Computed values

r2SCAN gives a nearest-neighbor O$_{\mathrm{P}}$–O$_{\mathrm{P}}$ pair in indium monophosphide (InP) (most stable geometry for each charge state) an algebraically smallest eigenvalue of P$_{ij}$, the elastic dipole tensor, in the 0 charge state (positive if the crystal expands) of -20.4 eV, a median of the three elastic dipole tensor eigenvalues for the defect with charge 0 (positive when the crystal tends to expand) of -16.1 eV and an elastic dipole tensor, max. principal value (q = 0, > 0 for expansion) of -9.4 eV.